Calculated properties

With TASK, we obtain for V_O with 2 N substituting for 2 adjacent O, near the amorphous Al2O3/amorphous InGa3Zn2O8 interface (0.7 Å from interface 1 on the amorphous Al2O3 side) (remark: one site in one model; shallow levels aren't counted; includes a wider rearrangement of the stack) an equilibrium charge state for E_F = E_VBM of a-InGa3Zn2O8 of 4 e and a charge state of lowest formation energy at the conduction band minimum of amorphous InGa3Zn2O8 of 0.00 e. With HSE06, we obtain for V_O–N complex near the a-HfO2/a-InGa3Zn2O8 interface (0.1 Å from interface 2 on the amorphous HfO2 side) (remark: one site in one model; shallow levels aren't counted; includes a wider rearrangement of the stack; its depth differs with its charge) an equilibrium charge state for E_F = E_VBM of a-InGa3Zn2O8 of 4 e and a charge state of lowest formation energy at the conduction band minimum of amorphous InGa3Zn2O8 of -1 e.